First-principles data

- HfZrO4 (space group Pc), Co on Hf's site, polar orthorhombic phase, Hf and Zr in alternate (001) planes, charge -2, spin 3/2, about C1 symmetry, nucleus: Hf with 7 O at 2.04 to 2.30 Å, 3.71 Å from the atom with the most spin: DD-PBE0 on HSE06 geometries ∫(ρ↑ − ρ↓) dV over the atom's Voronoi cell 0.002 electrons
- rutile SnO2, Cu replacing Sn (Cu_{Sn}), charge 0, spin 3/2, about C2v symmetry, nucleus: Cu with 6 O at 1.92 to 2.08 Å, part of the defect and with the most spin: PBEsol on HSE06 geometries (remark: the ground state is unsure) ∫(ρ↑ − ρ↓) dV over the atom's Voronoi cell 0.935 electrons
- 4H-SiC, Tc replacing Si (Tc_{Si}), 4H polytype, charge +1, spin 1, on the quasi-cubic site of Si, about C3v symmetry, nucleus: Si with 4 C at 1.87 to 1.91 Å, 3.09 Å from the atom with the most spin, mean of 3 alike: r2SCAN on HSE06 geometries ∫(ρ↑ − ρ↓) dV over the atom's Voronoi cell 0.021 electrons
- zinc-blende GaAs (space group F-43m, #216), complex formed by antisite As on the Ga sublattice and antisite Ga on the As sublattice (As_{Ga}–Ga_{As}), charge +1, spin 1/2, about Cs symmetry, nucleus: As with 4 Ga at 2.45 to 2.46 Å, 8.0 Å from the atom with the most spin, mean of 2 alike: r2SCAN on HSE06 geometries (remark: probably depends on the cell's size; sensitive to the k-mesh) ∫(ρ↑ − ρ↓) dV over the atom's Voronoi cell 0.024 electrons
- cubic Y2O3 (space group Ia-3, #206), complex formed by Ca replacing Y and N replacing O (Ca_{Y}–N_{O}), charge +1, spin 1/2, on the Y site with 6 O at a mean 2.28 Å, about C1 symmetry, nucleus: Y with 6 O at 2.18 to 2.52 Å, 3.36 Å from the atom with the most spin: PBEsol on HSE06 geometries ∫(ρ↑ − ρ↓) dV over the atom's Voronoi cell 0.007 electrons
- baddeleyite-type HfO2, complex formed by Nb replacing Hf and the O self-interstitial (Nb_{Hf}–O_{i}), charge -2, spin 1/2, about C1 symmetry, nucleus: Hf with 8 O at 2.07 to 2.53 Å, 3.37 Å from the atom with the most spin: DD-PBE0 on HSE06 geometries ∫(ρ↑ − ρ↓) dV over the atom's Voronoi cell 0.004 electrons
- diamond cubic Si (space group Fd-3m, #227), complex formed by Au on a lattice site and Bi on a lattice site (Au_{Si}–Bi_{Si}), charge +1, spin 3/2, about C3v symmetry, nucleus: Au with 3 Si at 2.41 Å and 1 Bi at 2.75 Å, part of the defect and with the most spin: PBEsol on HSE06 geometries (remark: the ground state is unsure; not a gapped ground state in this method) ∫(ρ↑ − ρ↓) dV over the atom's Voronoi cell 0.366 electrons
- hexagonal La2O3 (space group P-3m1), Fe on La's site, charge +1, spin 3, about Cs symmetry, nucleus: La with 7 O at 2.32 to 2.73 Å, 3.38 Å from the atom with the most spin, mean of 2 alike: DD-PBE0 on HSE06 geometries ∫(ρ↑ − ρ↓) dV over the atom's Voronoi cell 0.000 electrons
- rutile (TiO2), complex formed by F replacing O and F replacing O (F_{O}–F_{O}), charge +1, spin 1/2, about C1 symmetry, nucleus: F with 3 Ti at 2.12 to 2.14 Å, part of the defect, 6.78 Å from the atom with the most spin: PBEsol on HSE06 geometries (remark: this charge is never the stable one) ∫(ρ↑ − ρ↓) dV over the atom's Voronoi cell 0.000 electrons
- zinc-blende GaP (space group F-43m), Si on Ga's site next to Si on Ga's site, charge +1, spin 1/2, about C2v symmetry, nucleus: Ga with 4 P at 2.36 to 2.37 Å, 6.69 Å from the atom with the most spin, mean of 2 alike: PBEsol on HSE06 geometries ∫(ρ↑ − ρ↓) dV over the atom's Voronoi cell 0.001 electrons
- α-quartz SiO2 (space group P3221, #154), complex formed by N replacing O and a Na interstitial (N_{O}–Na_{i}), charge -1, spin 1/2, about C1 symmetry, nucleus: Si with 4 O at 1.66 to 1.76 Å, with the most spin: r2SCAN on HSE06 geometries (remark: this charge is never the stable one) ∫(ρ↑ − ρ↓) dV over the atom's Voronoi cell 0.451 electrons
- α-Al2O3 (space group R-3c), Co on Al's site, charge +1, spin 1/2, about C3 symmetry, nucleus: Co with 6 O at 1.86 to 1.90 Å, part of the defect and with the most spin: DD-PBE0 on HSE06 geometries ∫(ρ↑ − ρ↓) dV over the atom's Voronoi cell 1.175 electrons
- baddeleyite (ZrO2), Ni replacing Zr (Ni_{Zr}), charge -2, spin 1, about C1 symmetry, nucleus: Zr with 7 O at 1.97 to 2.33 Å, 3.8 Å from the atom with the most spin: HSE06 hybrid DFT ∫(ρ↑ − ρ↓) dV over the atom's Voronoi cell 0.005 electrons, spin-up minus spin-down s occupation in the atom's PAW sphere 0.001 electrons, d contribution to the site's PAW-sphere spin magnetisation 0.004 electrons
- wurtzite GaN (space group P63mc), Tc on Ga's site, charge +2, spin 1, about C3v symmetry, nucleus: Tc with 4 N at 1.90 to 1.92 Å, part of the defect and with the most spin: HSE06 hybrid DFT ∫(ρ↑ − ρ↓) dV over the atom's Voronoi cell 1.448 electrons, spin-up minus spin-down s occupation in the atom's PAW sphere 0.008 electrons, PAW-sphere p spin population of the atom -0.005 electrons, d contribution to the site's PAW-sphere spin magnetisation 1.386 electrons, atomic f spin population ρf (PAW sphere) -0.001 electrons
- zircon-type HfSiO4, complex formed by P replacing Si and Ti replacing Hf (P_{Si}–Ti_{Hf}), charge -3, spin 1, about C1 symmetry, nucleus: Ti with 7 O at 2.10 to 2.44 Å, part of the defect and with the most spin: DD-PBE0 on HSE06 geometries ∫(ρ↑ − ρ↓) dV over the atom's Voronoi cell 1.727 electrons
- Si2N2O (space group Cmc21), Cr on Si's site, charge 0, spin 1, about C1 symmetry, nucleus: Si with 1 O at 1.62 Å and 3 N at 1.71 to 1.73 Å, 3.14 Å from the atom with the most spin: r2SCAN on HSE06 geometries ∫(ρ↑ − ρ↓) dV over the atom's Voronoi cell 0.009 electrons